Computed values

* monoclinic ordered NbSe0.75S1.25 (No. 8): r2SCAN-L (remark: doubtful: it includes the strain energy of another functional's geometry) energy of mixing from NbSe2 and NbS2 in the P-3m1 structure -0.553 meV/atom
* trigonal ordered NbSe0.25S1.75 (No. 156): MACE-MPA-0 (machine-learned potential) (remark: doubtful: it includes the strain energy of another functional's geometry) energy of mixing from NbSe2 and NbS2 in the P-3m1 structure -4.227 meV/atom